{"compound": "substitutional Cl at the O site in an amorphous ZrO₂ stack between TiN(001) electrodes with 5.2 extra O/nm²", "system": "2.1 Å from the outermost atomic plane of the electrode at interface 1, coordinated by 1 Ti and 2 Zr, 8.6×10¹³ cm⁻²", "method": "DFT-HSE06", "remark": "one site in one model; includes a wider rearrangement of the stack; another form of the defect shifts it differently; only its sign was checked against measurements", "shift of the metal/oxide barrier for electrons (positive toward higher effective work function) [eV]": -0.38}